Calculated properties

Calculations on BiHfInSe [P2] with r²SCAN+rVV10 yield a density ρ of 8.27 g/cc, a decomposition energy (negative if stable) of 53 meV/atom, an atomisation energy per atom of 4.30 eV atom⁻¹ and a Fermi-level density of states of 0.16 per eV per atom.
Calculations on Ta2MoSi2N6 [P63/mmc] with r2SCAN yield a density ρ of 8.51 g/cc, a decomposition energy (negative if stable) of 84 meV/atom, an atomisation energy per atom of 6.53 eV atom⁻¹ and a Fermi-level density of states of 0.12 per eV per atom.
With r²SCAN+rVV10, we obtain for Mg2NiP2 [Cmcm] a density ρ of 3.41 g/cc, a decomposition energy (negative if stable) of 154 meV/atom, an atomisation energy per atom of 3.69 eV atom⁻¹ and a Fermi-level density of states of 0.19 per eV per atom.
Calculations on diiron trioxide (Fe2O3) [C2/m] with HSE06 yield a density ρ of 4.89 g/cc and a decomposition energy (negative if stable) of 31 meV/atom. When Fe2O3 (haematite, R-3c) is measured, the density is 5.2 g/cm³.
With r2SCAN, we obtain for CsFeMoO5 [Cmc21] a density ρ of 3.37 g/cc and an atomisation energy per atom of 5.17 eV atom⁻¹.
With r2SCAN, we obtain for Mn2AlSn3Si3 [Cmcm] a density ρ of 5.95 g/cc, a decomposition energy (negative if stable) of 118 meV/atom, an atomisation energy per atom of 3.83 eV atom⁻¹ and a Fermi-level density of states of 0.35 per eV per atom.
Calculations on zirconium oxycarbonate (ZrO(CO3)) [C2/m] with r²SCAN+rVV10 yield a density ρ of 3.81 g/cc, a decomposition energy (negative if stable) of 56 meV/atom and an atomisation energy per atom of 6.72 eV atom⁻¹.
Calculations on Li3CaCuS3 [R3m] with r2SCAN yield a density ρ of 2.74 g/cc, a decomposition energy (negative if stable) of 7 meV/atom and an atomisation energy per atom of 3.95 eV atom⁻¹.
Calculations on Th3OsH4O4 [P4/mmm] with r²SCAN+rVV10 yield a density ρ of 11.09 g/cc, a decomposition energy (negative if stable) of 58 meV/atom, an atomisation energy per atom of 6.34 eV atom⁻¹ and a Fermi-level density of states of 0.12 per eV per atom.
Calculations on CdNi3Zn4 [I-42m] with r²SCAN+rVV10 yield a density ρ of 8.19 g/cc, a decomposition energy (negative if stable) of 448 meV/atom, an atomisation energy per atom of 2.61 eV atom⁻¹ and a Fermi-level density of states of 0.40 per eV per atom.
With r²SCAN+rVV10, we obtain for GeNiO12Ru2Sm2 [P312] a density ρ of 6.32 g/cc.
With r²SCAN+U, we obtain for BaNi2SiO6 [P-6c2] a density ρ of 5.03 g/cc and a decomposition energy (negative if stable) of 87 meV/atom.